DFT results

oxalic-acid wet-etch step cleaving the Ge-O bond of Ge(OH)3-OGe(OH)3, a cluster representing GeO2, in water, 3 further explicit waters, etchant at 1 mol/L, associative path by B3LYP-D4/C-PCM (remark: this method missed its lab check) -> Gibbs free energy at 25 °C of the upper point relative to the lower point (points taken from the ωB97M-V barrier) 34.8 kJ/mol
amorphous Ga-Zn oxide (Ga:Zn = 1:1), O atom (bonded to 2 Ga and 1 Zn at 1.79 to 2.11 Å), defect-free, quenched sample 5 by r²SCAN with semicore states (remark: such values missed their lab check; a learned potential made the glass) -> ¹⁷O quadrupole coupling constant (C_Q) 5.70 MHz